According to r²SCAN, β-Ga2O3 (C2/m) with F on 2.78% of the O sites (1.6×10²¹ cm⁻³) (periodic array of neutral dopants, site beside 3 Ga (1 of them tetrahedral), at the undoped r2SCAN lattice, site symmetry m) (remark: not checked against measurements; another form is close in energy, and other methods may prefer it) has a mean F nearest-neighbour bond length of 2.084 Å, a minimum nearest-neighbor bond length d_min of F of 1.935 Å, a maximum F–ligand bond length of 2.159 Å, an off-site displacement of the fluorine atom of 0.11 Å, an avg. NN bond length of the replaced host atom (undoped) of 1.909 Å and a mean stress-free linear lattice strain of 0.400 %.
According to r²SCAN, In2O3 (cubic, Ia-3) with a substitutional F content of 9.5×10²⁰/cm³ (2.08% of O lattice sites) (periodic array of neutral dopants, at the undoped r2SCAN lattice, site symmetry 1) (remark: not checked against measurements) has a mean F nearest-neighbour bond length of 2.325 Å, a minimum nearest-neighbor bond length d_min of F of 2.222 Å, a maximum F–ligand bond length of 2.432 Å, an off-site displacement of the fluorine atom of 0.12 Å and an avg. NN bond length of the replaced host atom (undoped) of 2.188 Å.
According to r²SCAN, InGaZnO4 (R3m) with F on 1.56% of the O sites (7.7×10²⁰ cm⁻³) (crystal with Ga and Zn in separate layers, periodic array of neutral dopants, site beside 1 Ga and 3 Zn, at the undoped r2SCAN lattice, site symmetry 3m) (remark: not checked against measurements; another form is close in energy, and other methods may prefer it) has a mean F nearest-neighbour bond length of 2.195 Å, a minimum nearest-neighbor bond length d_min of F of 2.117 Å, a maximum F–ligand bond length of 2.429 Å, an off-site displacement of the fluorine atom of 0.24 Å, an avg. NN bond length of the replaced host atom (undoped) of 1.988 Å and a mean stress-free linear lattice strain of 0.171 %.